Simulation summary

| Crystal | Symmetry | System | Method | Remark | Result |
|---|---|---|---|---|---|
| Mg3RhCu2 | P4/mmm | (110) surface, 6.6 Å film | r2SCAN meta-GGA | doubtful | DOS within ~0.2 eV of E_F 0.316 states/eV per atom |
| Sr2Ir2Si | C2/c | (010) surface, 9.2 Å film | DFT (PBEsol) | - | DOS within ~0.2 eV of E_F 0.606 states/eV per atom |
| PdSe | R3m | (11-20) surface, 21.2 Å film | rMS-RPBEl | - | DOS within ~0.2 eV of E_F 0.400 states/eV per atom |
| Ir2Pt | - | slab cut parallel to the (010) plane, approximately 12 Å thick, with Cu on the outermost Ir sites | TM | - | DOS within ~0.2 eV of E_F 1.285 states/eV per atom |
| HfCrAl4 | #51 | (001) facet, 13.1 Å thin film | DFT (PBEsol) | - | DOS within ~0.2 eV of E_F 0.642 states/eV per atom; spin polarisation near the Fermi level 3.48 %; maximum atom-resolved spin moment 1.938 μ_B |
| ordered InP0.6As0.4 | #166 | (11-20) facet, 7.8 Å thin film | HSE06 hybrid DFT | doubtful | DOS within ~0.2 eV of E_F 0.231 states/eV per atom |
| Au4Ag3In2 | C2/m | (100) surface, 8.8 Å film | rev-vdW-DF2 | doubtful | DOS within ~0.2 eV of E_F 0.323 states/eV per atom |
| Zr2W2C3 | #166 | - | DFT (PBEsol) | - | DOS within ~0.2 eV of E_F 0.364 states/eV per atom; G_VRH 144.6 GPa; Hill-averaged Young's modulus 369.8 GPa; C11 494.0 GPa; C12 127.6 GPa; C13 196.1 GPa |